Simulation summary

| formula | symmetry | system | theory | remark | result |
|---|---|---|---|---|---|
| RhCo$_{3}$Pt | - | (11$\bar{2}$0) surface slab, ~8 Å thick | HISS | - | calculated E$_{gap}$ 0.0 eV |
| trigonal Hf$_{4}$In$_{2}$BN | P$\bar{3}$m1 | - | PET-MAD-S 1.6 (machine-learned potential) | - | E$_{f}$ -0.8 eV atom⁻¹ |
| cubic ZrNiCuAl(110) surface | F$\bar{4}$3m | thickness t = 6.5 Å | mTASK | - | work function 3.6 eV |
| SnGe2 | Cmcm | - | r2SCAN+SOC | - | density of states N(E) averaged over approximately E$_{F}$ ± 0.4 eV 0.170 states/eV per atom |
| monoclinic Ca$_{2}$Mg$_{3}$Au$_{2}$Ga(010) surface | Cm | thickness t = 8.7 Å | r2SCAN | - | mean nearest-neighbour distance 2.781 Å; slab thickness between the outermost nuclei 6.742 Å; minimum atomic pair distance r$_{min}$ 2.627 Å |
| cubic ScNi$_{4}$Cu | F$\bar{4}$3m | neutral vacant Cu site ($\mathrm{Va_{Cu}}$), 24-atom supercell, referenced to the pure elements | OFR2 | - | ΔE$_{f}$ 1.4 eV |
| orthorhombic Hf$_{4}$Ti$_{2}$SiGe$_{3}$ | Amm2 | - | r2SCAN | - | bulk modulus 147 GPa |
| hexagonal La$_{2}$IrGe$_{3}$ | P6/mmm | Ru dopant on an Ir site ($\mathrm{Ru_{Ir}}$), substitution level 1/4 | HSE06 | - | density of states N(E) averaged over approximately E$_{F}$ ± 0.4 eV 0.362 states/eV per atom |
| Li₂RuSnO₆ | #34 | (100)-oriented surface, 7.4 Å thick film | vdW-DF | doubtful: the smearing may have much effect on the result | magnetic moment per atom 0.1 μ_B/atom |
| cubic V$_{3}$Mo(110) surface | Fm$\bar{3}$m | thickness t = 4.2 Å | PBEsol | - | density of states N(E) averaged over approximately E$_{F}$ ± 0.2 eV 1.612 states/eV per atom |
| orthorhombic CdZn$_{4}$S$_{5}$(100) surface | Imm2 | thickness t = 3.8 Å | HSE06 | - | mean nearest-neighbour distance 2.279 Å; slab thickness between the outermost nuclei 2.578 Å; minimum atomic pair distance r$_{min}$ 2.255 Å |
| Ca2BiF | P4/nmm | - | optB88-vdW | - | V/N 24 Å3/atom |